Computed values

CdZn7S6Se2 (space group P3m1)
functional: LDA
effective mass of electrons: 0.14 m₀

ordered Hf₀.₂₅Ti₀.₇₅O₂ (space group Immm, #71), -0.8% strain applied along the [100] axis
functional: GFN1-xTB (tight binding)
remark: doubtful
effective mass of electrons: 1.92 m₀

AgYO₂ (space group P6₃/mmc, #194)
functional: PBEsol
effective mass of electrons: 0.60 m₀

Be₂Si₂P₃As (space group P1, #1), P1 ordering, 58% unlike pairs
functional: PBEsol
effective mass of electrons: 0.29 m₀

Pb₂SnO₄ (lead orthostannate) (space group Pnma, #62)
functional: PBEsol
effective mass of electrons: 0.55 m₀

TaNi₂ScO₆ (space group R3, #146)
functional: HSE12s
effective mass of electrons: 1.98 m₀

Hg₂CdSSe₂ (space group Imm2, #44)
functional: TASK
effective mass of electrons: 0.07 m₀

BiYO₄ (space group I4₁/amd, #141), -2.4% (001) biaxial strain
functional: PBEsol
effective mass of electrons: 0.23 m₀

Cu2SiSe3 (space group Cc)
functional: AK13
effective mass of electrons: 0.22 m₀

BeCdSe2 (space group I-42d)
functional: PBEsol
effective mass of electrons: 0.16 m₀

MgCdZn4O6 (space group P3)
functional: PBEsol
effective mass of electrons: 0.16 m₀

C₈H₄Cr₂Te₈P₂ (space group Cmce, #64)
functional: r2SCAN+rVV10
remark: doubtful
effective mass of electrons: 0.66 m₀